A (100)-cut slab of Li2VAlO4 (about 10 Å thick (on the ordered crystal's own axes), with Co for the outermost V) was studied in r2SCAN, where its electron affinity equals 3.78 eV.
Within EAM (force field), a neutral vacancy in W (32-atom cell, from the pure elements) is found to have a defect formation energy of 3.49 eV. As measured, W (bcc, Im-3m) has a vacancy formation energy of 3.6 eV (quenching).
Within r2SCAN, a neutral O-site vacancy (site 5 of 6) in NbTi3O8 (#25) (24-atom cell) is found to have a mean outward shift of the defect site's first shell of neighbours of 0.010 Å and a largest shift of a host atom of 0.170 Å.
a beta-Ge3N4(0001) slab (#176) (7.8 Å film) was studied in WC, where its ionization energy equals 5.85 eV.